DFT results

Within DFT (r2SCAN), Ho<sub>3</sub>CuGeS<sub>7</sub> [P6<sub>3</sub>, no. 173] is found to have a largest squared electromechanical coupling factor for thickness-shear vibration of 27.3 %, a thin-film piezo coefficient e31f (max.) of 1.80 C m⁻² and a maximum thin-film energy harvesting figure of merit of 17.1 GPa. Within HSE06 + spin-orbit coupling, electrons in NaCl-type caesium bromide is found to have an absolute Seebeck coefficient S(T = 900 K) at doping level N = 1e+18 cm⁻³ of -514 uV/K, an absolute Seebeck coefficient S(T = 900 K) at doping level N = 1e+19 cm⁻³ of -318 uV/K and an absolute Seebeck coefficient S(T = 900 K) at doping level N = 1e+20 cm⁻³ of -142 uV/K. Within r²SCAN+rVV10, LiSO<sub>3</sub>Cl (lithium chlorosulfate) [C2/m, no. 12] is found to have a specific isochoric heat capacity c<sub>v</sub> at T = 298 K of 0.845 kJ/(kg K). Within DFT (r2SCAN), γ0-lithium zinc orthosilicate (T/K = 300) is found to have a cubic-to-harmonic force ratio in percent at classical thermal displacements of 16, a 100 × τ<sub>4ph</sub>⁻¹/τ<sub>total</sub>⁻¹ for heat-carrying modes of 5 and a coherence contribution to lattice thermal conductivity in percent of 4.